| Crystal | Space group | Case | Method | Remark | Result |
|---|---|---|---|---|---|
| fluorite-type nickel disilicide | - | +3% [110] uniaxial strain, lateral dimensions fixed | vdW-DF2 | without LO-TO splitting | highest-frequency Γ mode without LO–TO splitting 263 1/cm |
| InAl3P4 | P3m1 | +2.25% shear strain between [0001] and [1-100] | PBEsol | without LO-TO splitting | highest-frequency Γ mode without LO–TO splitting 451 1/cm |
| MoSi$_5$C$_6$ | P3m1, No. 156 | - | PET-OMAD-S (machine-learned potential) | - | lowest optical phonon frequency at Γ (imaginary shown as negative) 87.33 1/cm |
| PbCuAsO$_4$ | P$\bar{1}$, No. 2 | - | HSE06 | - | computed min. direct gap 3.403 eV |
| ZnAu$_2$Sc$_2$Al$_3$ | P$\bar{4}$m2, No. 115 | - | optB86b-vdW | doubtful: it includes the strain energy of another functional's geometry | formation energy from the elements -0.51 eV atom⁻¹ |
| Hf$_2$YN$_3$ | P$\bar{3}$m1, No. 164 | - | PBEsol | - | ab-plane ρ × λ 9.739 10⁻¹⁶ Ω m²; ρλ figure of merit for c-axis transport 10.98 10⁻¹⁶ Ω m²; Poisson's ratio (Voigt–Reuss–Hill average) 0.219; polycrystalline longitudinal sound velocity 6.492 km s⁻¹; transverse sound velocity v$_t$ of the polycrystalline aggregate 3.894 km s⁻¹; θ$_D$ from the mean sound velocity 557.1 K |
| SnHfSe$_2$Te$_2$ | P$\bar{3}$m1, No. 164 | - | rev-vdW-DF2 | - | formation energy from the elements -0.65 eV atom⁻¹ |
| HfMgLi$_2$Se$_4$ | P2/m, No. 10 | - | HLE16 | doubtful | electron band mass 0.61 m_e |